r²SCAN run on La2PdCu3 (space group Fmmm) finished: shear modulus G = 14.9 GPa, elastic modulus = 42.0 GPa, Poisson's coefficient ν = 0.41, crystallographic density Dx = 7.54 g/cm^3, K = 74.1 GPa, A^U = 1.0
r²SCAN run on ScAmO3 (space group Pnma) finished: unsigned on-site spin magnetic moment (Am, w/ SOC) = 5.21 μB, net spin moment μS from a spin-orbit calculation = 5.83 μB per formula unit
r2SCAN shifted to the HSE06 gap+SOC run on BiNbO4 (space group I41/a) finished: refractive index perpendicular to the c axis at 589 nm = 2.55, refractive index for 589 nm light polarised parallel to the c-axis = 2.41
r²SCAN run on Ba2IrPtSn4 (space group Amm2) finished: unscreened Drude plasma energy = 4.07 eV, lowest unscreened intraband plasma energy over electric-field directions = 3.10 eV, lowest bulk plasmon energy = 11.90 eV, total solar absorptance of an opaque surface = 50 %, T_vis of a 10 nm film = 36 %, hyperbolic bandwidth = 0.00 eV